Simulation summary

DFT-LDA predicts that a ZrNi2Si(10-10) slab (space group #194) (film thickness 10.2 Å) has a calculated band gap E_g of 0.00 eV.
r2SCAN meta-GGA predicts that FeCo4Pt (space group P6/mmm) has a calculated band gap E_g of 0.00 eV.
HSE06 hybrid DFT predicts that a RbAlSbH(11-20) slab (space group #160) (film thickness 13.1 Å) has a calculated band gap E_g of 1.71 eV.
HISS+SOC predicts that an ultrathin sheet of Ga4Se3S (space group #12) (2 ML) has a calculated band gap E_g of 2.78 eV.